Relaxed structures from a DFT study of AlH2(CH3) adsorbed on Al/Cu-terminated η2-CuAl(001) (axes b < c < a)

They can include metastable forms and reference structures, such as a clean host or a free molecule. Learned potentials proposed many of the starting structures, and made any amorphous part.

A slab (Al61CCu55H5), relaxed in rev-vdW-DF2 with the first 80 atoms held:
122
Lattice="11.861 0 0 -5.7262 10.3872 0 0 0 30" pbc="T T F"
Al 3.222 1.439 6
Cu 5.719 1.651 6.026
Al -0.295 3.516 6
Cu 2.202 3.728 6.026
Al 8.048 5.594 6
Cu -1.315 5.806 6.026
Al 4.531 7.671 6
Cu 7.028 7.883 6.026
Al 1.013 9.749 6
Cu 3.511 9.961 6.026
Al 8.217 1.863 6.053
Al 4.699 3.94 6.053
Al 1.182 6.018 6.053
Al -2.335 8.095 6.053
Al 6.008 10.173 6.053
Cu 1.074 1.818 7.314
Cu 9.417 3.895 7.314
Cu 5.9 5.973 7.314
Cu 2.382 8.05 7.314
Cu -1.135 10.128 7.314
Cu 10.333 1.429 7.399
Cu 6.815 3.507 7.399
Cu 3.298 5.584 7.399
Cu -0.219 7.662 7.399
Cu -3.737 9.739 7.399
Al 5.745 1.694 8.638
Al 2.228 3.772 8.638
Al -1.29 5.849 8.638
Al 7.054 7.926 8.638
Al 3.536 10.004 8.638
Al 2.954 0.985 8.86
Al -0.563 3.063 8.86
Al 7.78 5.14 8.86
Al 4.263 7.217 8.86
Al 0.745 9.295 8.86
Al 0.163 0.276 9.083
Al 8.507 2.353 9.083
Al 4.989 4.431 9.083
Al 1.472 6.508 9.083
Al -2.046 8.586 9.083
Cu 7.436 0.541 10.321
Cu 3.919 2.618 10.321
Cu 0.401 4.696 10.321
Cu -3.116 6.773 10.321
Cu 5.227 8.851 10.321
Cu 4.834 0.152 10.406
Cu 1.317 2.229 10.406
Cu -2.201 4.307 10.406
Cu 6.143 6.384 10.406
Cu 2.625 8.462 10.406
Al 9.552 0.107 11.668
Cu 0.189 0.319 11.694
Al 2.686 0.531 11.72
Al 6.035 2.185 11.668
Cu 8.532 2.397 11.694
Al -0.832 2.608 11.72
Al 2.517 4.262 11.668
Cu 5.015 4.474 11.694
Al 7.512 4.686 11.72
Al -1 6.34 11.668
Cu 1.497 6.551 11.694
Al 3.995 6.763 11.72
Al -4.518 8.417 11.668
Cu -2.02 8.629 11.694
Al 0.477 8.841 11.72
Cu 7.404 0.486 12.982
Cu 3.886 2.564 12.982
Cu 0.369 4.641 12.982
Cu -3.148 6.718 12.982
Cu 5.195 8.796 12.982
Cu 4.802 0.097 13.067
Cu 1.284 2.175 13.067
Cu -2.233 4.252 13.067
Cu 6.111 6.33 13.067
Cu 2.593 8.407 13.067
Al 0.214 0.362 14.305
Al 8.557 2.44 14.305
Al 5.04 4.517 14.305
Al 1.523 6.595 14.305
Al -1.995 8.672 14.305
Al 5.781 1.763 14.52
Al 2.262 3.834 14.544
Al -1.246 5.916 14.527
Al 7.096 7.987 14.528
Al 3.556 10.072 14.532
Al 2.982 1.032 14.743
Al -0.539 3.113 14.749
Al 7.821 5.173 14.744
Al 0.737 9.346 14.733
Al 4.319 7.248 14.769
Cu 10.274 1.271 16.056
Cu 6.726 3.363 16.062
Cu 3.216 5.454 16.085
Cu -0.296 7.512 16.075
Cu 5.444 9.273 16.085
Cu -3.842 9.612 16.053
Cu 7.678 0.977 16.158
Cu 4.161 3.052 16.18
Cu 0.672 5.128 16.2
Cu -2.852 7.198 16.17
Al 8.928 3.035 17.121
Al 5.412 5.146 17.125
Al -1.654 9.285 17.122
Cu 3.02 1.119 17.243
Cu -0.476 3.183 17.249
Cu 7.875 5.271 17.247
Al 1.915 7.253 17.164
Cu 0.802 9.449 17.232
Al 5.501 1.298 17.296
Al 1.962 3.319 17.296
Al -1.522 5.433 17.292
Cu 4.377 7.4 17.309
Al 6.849 7.522 17.293
Al 0.513 0.855 17.408
Al 3.249 9.688 17.406
H 0.121 0.133 18.941
H 3.838 10.084 18.973
Al 5.284 9.077 19.086
C 5.414 8.516 20.968
H 4.641 7.764 21.191
H 6.394 8.061 21.174
H 5.278 9.369 21.65

A slab (Al61CCu55H5), relaxed in rev-vdW-DF2 with the first 80 atoms held:
122
Lattice="11.861 0 0 -5.7262 10.3872 0 0 0 30" pbc="T T F"
Al 3.222 1.439 6
Cu 5.719 1.651 6.026
Al -0.295 3.516 6
Cu 2.202 3.728 6.026
Al 8.048 5.594 6
Cu -1.315 5.806 6.026
Al 4.531 7.671 6
Cu 7.028 7.883 6.026
Al 1.013 9.749 6
Cu 3.511 9.961 6.026
Al 8.217 1.863 6.053
Al 4.699 3.94 6.053
Al 1.182 6.018 6.053
Al -2.335 8.095 6.053
Al 6.008 10.173 6.053
Cu 1.074 1.818 7.314
Cu 9.417 3.895 7.314
Cu 5.9 5.973 7.314
Cu 2.382 8.05 7.314
Cu -1.135 10.128 7.314
Cu 10.333 1.429 7.399
Cu 6.815 3.507 7.399
Cu 3.298 5.584 7.399
Cu -0.219 7.662 7.399
Cu -3.737 9.739 7.399
Al 5.745 1.694 8.638
Al 2.228 3.772 8.638
Al -1.29 5.849 8.638
Al 7.054 7.926 8.638
Al 3.536 10.004 8.638
Al 2.954 0.985 8.86
Al -0.563 3.063 8.86
Al 7.78 5.14 8.86
Al 4.263 7.217 8.86
Al 0.745 9.295 8.86
Al 0.163 0.276 9.083
Al 8.507 2.353 9.083
Al 4.989 4.431 9.083
Al 1.472 6.508 9.083
Al -2.046 8.586 9.083
Cu 7.436 0.541 10.321
Cu 3.919 2.618 10.321
Cu 0.401 4.696 10.321
Cu -3.116 6.773 10.321
Cu 5.227 8.851 10.321
Cu 4.834 0.152 10.406
Cu 1.317 2.229 10.406
Cu -2.201 4.307 10.406
Cu 6.143 6.384 10.406
Cu 2.625 8.462 10.406
Al 9.552 0.107 11.668
Cu 0.189 0.319 11.694
Al 2.686 0.531 11.72
Al 6.035 2.185 11.668
Cu 8.532 2.397 11.694
Al -0.832 2.608 11.72
Al 2.517 4.262 11.668
Cu 5.015 4.474 11.694
Al 7.512 4.686 11.72
Al -1 6.34 11.668
Cu 1.497 6.551 11.694
Al 3.995 6.763 11.72
Al -4.518 8.417 11.668
Cu -2.02 8.629 11.694
Al 0.477 8.841 11.72
Cu 7.404 0.486 12.982
Cu 3.886 2.564 12.982
Cu 0.369 4.641 12.982
Cu -3.148 6.718 12.982
Cu 5.195 8.796 12.982
Cu 4.802 0.097 13.067
Cu 1.284 2.175 13.067
Cu -2.233 4.252 13.067
Cu 6.111 6.33 13.067
Cu 2.593 8.407 13.067
Al 0.214 0.362 14.305
Al 8.557 2.44 14.305
Al 5.04 4.517 14.305
Al 1.523 6.595 14.305
Al -1.995 8.672 14.305
Al 5.797 1.764 14.52
Al 2.259 3.836 14.54
Al -1.248 5.912 14.527
Al 3.571 10.073 14.528
Al 7.084 7.966 14.565
Al -0.537 3.11 14.737
Al 7.828 5.158 14.735
Al 4.261 7.267 14.742
Al 0.768 9.354 14.749
Al 2.999 1.034 14.778
Cu 10.248 1.295 16.062
Cu 6.718 3.374 16.074
Cu 3.227 5.433 16.084
Cu -2.873 7.21 16.145
Cu -0.29 7.518 16.059
Cu 5.49 9.267 16.124
Cu -3.85 9.622 16.075
Cu 7.699 0.985 16.184
Cu 4.161 3.036 16.184
Cu 0.669 5.136 16.19
Al 8.922 3.079 17.116
Al 1.914 7.234 17.109
Al -1.595 9.295 17.094
Cu -0.494 3.24 17.237
Al 5.425 5.168 17.152
Cu 7.867 5.311 17.235
Cu 4.371 7.379 17.244
Al 0.463 0.97 17.34
Cu 3.034 1.1 17.316
Al 5.517 1.302 17.306
Al 1.96 3.317 17.303
Al -1.53 5.486 17.308
Cu 0.857 9.452 17.251
Al 3.34 9.624 17.31
Al 6.861 7.598 17.475
H 0.397 0.298 18.948
H -4.561 8.331 18.967
Al -3.771 9.889 19.005
C -3.011 9.938 20.82
H -2.142 9.266 20.894
H 3.054 0.569 21.062
H -3.755 9.623 21.568

A slab (Al61CCu55H5), relaxed in rev-vdW-DF2 with the first 80 atoms held:
122
Lattice="11.861 0 0 -5.7262 10.3872 0 0 0 30" pbc="T T F"
Al 3.222 1.439 6
Cu 5.719 1.651 6.026
Al -0.295 3.516 6
Cu 2.202 3.728 6.026
Al 8.048 5.594 6
Cu -1.315 5.806 6.026
Al 4.531 7.671 6
Cu 7.028 7.883 6.026
Al 1.013 9.749 6
Cu 3.511 9.961 6.026
Al 8.217 1.863 6.053
Al 4.699 3.94 6.053
Al 1.182 6.018 6.053
Al -2.335 8.095 6.053
Al 6.008 10.173 6.053
Cu 1.074 1.818 7.314
Cu 9.417 3.895 7.314
Cu 5.9 5.973 7.314
Cu 2.382 8.05 7.314
Cu -1.135 10.128 7.314
Cu 10.333 1.429 7.399
Cu 6.815 3.507 7.399
Cu 3.298 5.584 7.399
Cu -0.219 7.662 7.399
Cu -3.737 9.739 7.399
Al 5.745 1.694 8.638
Al 2.228 3.772 8.638
Al -1.29 5.849 8.638
Al 7.054 7.926 8.638
Al 3.536 10.004 8.638
Al 2.954 0.985 8.86
Al -0.563 3.063 8.86
Al 7.78 5.14 8.86
Al 4.263 7.217 8.86
Al 0.745 9.295 8.86
Al 0.163 0.276 9.083
Al 8.507 2.353 9.083
Al 4.989 4.431 9.083
Al 1.472 6.508 9.083
Al -2.046 8.586 9.083
Cu 7.436 0.541 10.321
Cu 3.919 2.618 10.321
Cu 0.401 4.696 10.321
Cu -3.116 6.773 10.321
Cu 5.227 8.851 10.321
Cu 4.834 0.152 10.406
Cu 1.317 2.229 10.406
Cu -2.201 4.307 10.406
Cu 6.143 6.384 10.406
Cu 2.625 8.462 10.406
Al 9.552 0.107 11.668
Cu 0.189 0.319 11.694
Al 2.686 0.531 11.72
Al 6.035 2.185 11.668
Cu 8.532 2.397 11.694
Al -0.832 2.608 11.72
Al 2.517 4.262 11.668
Cu 5.015 4.474 11.694
Al 7.512 4.686 11.72
Al -1 6.34 11.668
Cu 1.497 6.551 11.694
Al 3.995 6.763 11.72
Al -4.518 8.417 11.668
Cu -2.02 8.629 11.694
Al 0.477 8.841 11.72
Cu 7.404 0.486 12.982
Cu 3.886 2.564 12.982
Cu 0.369 4.641 12.982
Cu -3.148 6.718 12.982
Cu 5.195 8.796 12.982
Cu 4.802 0.097 13.067
Cu 1.284 2.175 13.067
Cu -2.233 4.252 13.067
Cu 6.111 6.33 13.067
Cu 2.593 8.407 13.067
Al 0.214 0.362 14.305
Al 8.557 2.44 14.305
Al 5.04 4.517 14.305
Al 1.523 6.595 14.305
Al -1.995 8.672 14.305
Al 5.796 1.771 14.533
Al 2.268 3.841 14.529
Al -1.247 5.931 14.534
Al 7.102 7.959 14.558
Al 3.542 10.062 14.558
Al 4.276 7.241 14.713
Al 2.983 1.041 14.757
Al -0.528 3.115 14.758
Al 7.837 5.178 14.759
Al 0.751 9.363 14.759
Cu 3.215 5.444 16.041
Cu 5.468 9.258 16.043
Cu 10.257 1.287 16.071
Cu 6.73 3.387 16.085
Cu -0.282 7.529 16.085
Cu -3.824 9.604 16.071
Cu 7.734 0.992 16.235
Cu 4.188 3.066 16.189
Cu 0.663 5.148 16.189
Cu -2.865 7.251 16.235
Al 0.582 0.985 17.121
Al 8.935 3.108 17.113
Al 5.42 5.195 17.144
Al 1.933 7.255 17.145
Al -1.591 9.325 17.113
Cu 4.345 7.357 17.184
Cu 3.052 1.146 17.259
Al 5.535 1.311 17.311
Cu -0.469 3.226 17.259
Al 2.001 3.387 17.304
Cu 7.855 5.351 17.269
Al -1.524 5.48 17.311
Cu 0.894 9.462 17.269
Al 6.832 7.662 17.498
Al 3.411 9.682 17.498
H 6.631 8.421 19.098
H 4.176 9.873 19.098
Al 4.869 8.243 19.332
C 4.55 7.7 21.188
H 4.985 6.707 21.378
H 3.469 7.639 21.391
H 4.992 8.41 21.904

A slab (Al61CCu55H5), relaxed in rev-vdW-DF2 with the first 80 atoms held:
122
Lattice="11.861 0 0 -5.7262 10.3872 0 0 0 30" pbc="T T F"
Al 3.222 1.439 6
Cu 5.719 1.651 6.026
Al -0.295 3.516 6
Cu 2.202 3.728 6.026
Al 8.048 5.594 6
Cu -1.315 5.806 6.026
Al 4.531 7.671 6
Cu 7.028 7.883 6.026
Al 1.013 9.749 6
Cu 3.511 9.961 6.026
Al 8.217 1.863 6.053
Al 4.699 3.94 6.053
Al 1.182 6.018 6.053
Al -2.335 8.095 6.053
Al 6.008 10.173 6.053
Cu 1.074 1.818 7.314
Cu 9.417 3.895 7.314
Cu 5.9 5.973 7.314
Cu 2.382 8.05 7.314
Cu -1.135 10.128 7.314
Cu 10.333 1.429 7.399
Cu 6.815 3.507 7.399
Cu 3.298 5.584 7.399
Cu -0.219 7.662 7.399
Cu -3.737 9.739 7.399
Al 5.745 1.694 8.638
Al 2.228 3.772 8.638
Al -1.29 5.849 8.638
Al 7.054 7.926 8.638
Al 3.536 10.004 8.638
Al 2.954 0.985 8.86
Al -0.563 3.063 8.86
Al 7.78 5.14 8.86
Al 4.263 7.217 8.86
Al 0.745 9.295 8.86
Al 0.163 0.276 9.083
Al 8.507 2.353 9.083
Al 4.989 4.431 9.083
Al 1.472 6.508 9.083
Al -2.046 8.586 9.083
Cu 7.436 0.541 10.321
Cu 3.919 2.618 10.321
Cu 0.401 4.696 10.321
Cu -3.116 6.773 10.321
Cu 5.227 8.851 10.321
Cu 4.834 0.152 10.406
Cu 1.317 2.229 10.406
Cu -2.201 4.307 10.406
Cu 6.143 6.384 10.406
Cu 2.625 8.462 10.406
Al 9.552 0.107 11.668
Cu 0.189 0.319 11.694
Al 2.686 0.531 11.72
Al 6.035 2.185 11.668
Cu 8.532 2.397 11.694
Al -0.832 2.608 11.72
Al 2.517 4.262 11.668
Cu 5.015 4.474 11.694
Al 7.512 4.686 11.72
Al -1 6.34 11.668
Cu 1.497 6.551 11.694
Al 3.995 6.763 11.72
Al -4.518 8.417 11.668
Cu -2.02 8.629 11.694
Al 0.477 8.841 11.72
Cu 7.404 0.486 12.982
Cu 3.886 2.564 12.982
Cu 0.369 4.641 12.982
Cu -3.148 6.718 12.982
Cu 5.195 8.796 12.982
Cu 4.802 0.097 13.067
Cu 1.284 2.175 13.067
Cu -2.233 4.252 13.067
Cu 6.111 6.33 13.067
Cu 2.593 8.407 13.067
Al 0.214 0.362 14.305
Al 8.557 2.44 14.305
Al 5.04 4.517 14.305
Al 1.523 6.595 14.305
Al -1.995 8.672 14.305
Al 5.779 1.767 14.514
Al 2.267 3.845 14.535
Al -1.24 5.913 14.518
Al 7.086 8.021 14.51
Al 3.59 10.056 14.545
Al 7.813 5.189 14.748
Al 0.746 9.349 14.729
Al 2.983 1.045 14.752
Al -0.528 3.117 14.76
Al 4.353 7.279 14.854
Cu 10.255 1.295 16.043
Cu 6.741 3.362 16.048
Cu -3.81 9.611 16.03
Cu 7.676 0.984 16.136
Cu 3.221 5.453 16.08
Cu -2.838 7.19 16.139
Cu -0.309 7.523 16.051
Cu 4.172 3.045 16.174
Cu 0.668 5.138 16.199
Cu 5.467 9.301 16.351
Al 8.928 3.04 17.137
Al 5.416 5.087 17.14
Al 1.884 7.262 17.112
Al -1.647 9.284 17.136
Al 0.585 0.977 17.16
Al 6.871 7.471 17.205
Cu 0.795 9.453 17.233
Cu 3.046 1.132 17.263
Al 5.519 1.307 17.305
Cu -0.47 3.212 17.267
Al 2.002 3.379 17.314
Cu 7.884 5.262 17.261
Al -1.518 5.453 17.299
Al 3.208 9.728 17.406
Cu 4.332 7.295 17.454
Al 5.227 9.006 18.973
H 3.776 10 19.02
H 4.326 7.501 19.122
H 0.48 0.196 20.468
H -4.593 8.932 20.538
C 6.338 9.519 20.513
H 5.791 9.347 21.452
